Calculated properties

Task: estimate the r2SCAN result for La3ScN2O3 in Cm (remark: doubtful: the cell and its end members may not have kept one structure).
Answer: mixing enthalpy with respect to C2/m La4N2O3 and C2/m Sc4N2O3 67.41 meV atom⁻¹